First-principles data

rVV10 run on triclinic C₅H₅NSe₃ (#2) finished: conduction-band effective mass = 0.80 m_e
DFT-HSE06 run on orthorhombic ZrHfO₄ (#65) (remark: doubtful) finished: conduction-band effective mass = 0.84 m_e
DFT-HSE06 run on cubic NiFr₂F₆ (#225) finished: conduction-band effective mass = 5.01 m_e
OFR2 run on monoclinic Te₂AsPCl₂ (#8) finished: conduction-band effective mass = 0.28 m_e
r2SCAN-L run on LiH3O2 (C2/m), +1.5% biaxial strain in the (001) plane finished: conduction-band effective mass = 0.57 m_e
DFT-r2SCAN run on monoclinic Mg₆S₄SeTe (#8) finished: conduction-band effective mass = 0.27 m_e
DFT-PBEsol run on Na4KI5 (R-3m) finished: conduction-band effective mass = 0.27 m_e
WC run on trigonal Al₂YLaO₆ (#164) finished: conduction-band effective mass = 0.39 m_e
DFT-PBEsol run on InGa2Al3As6 (P3m1) (remark: doubtful: the gap is so narrow that the bands may be inverted) finished: conduction-band effective mass = 0.05 m_e
DFT-r2SCAN run on Ba2Sc2O5 (P4/mmm), at 6 GPa finished: conduction-band effective mass = 0.71 m_e
r2SCAN+D3(BJ) run on hexagonal GaBN₂ (#187), at 3 GPa finished: conduction-band effective mass = 0.48 m_e
r2SCAN+rVV10 run on C2H6Cl5TaTe (Cmc21), at 4 GPa (remark: doubtful) finished: conduction-band effective mass = 2.82 m_e